Task: estimate the B3LYP-D4/C-PCM with no outer waters result for [Zr(C7H5O3)(OH)3(H2O)2] in aqueous solution (distorted octahedral, singlet, ligand bound by 1 carboxyl O, protonated at phenolic O; ligand, in any protonation state: salicylate).
Answer: r(Zr–O_carboxyl) 2.177 Å, shortest Zr–O(hydroxide) distance 1.990 Å, longest Zr–O(hydroxo) distance 1.999 Å, min. Zr–water bond length 2.347 Å and max. zirconium–water bond length r(Zr–O_w) 2.357 Å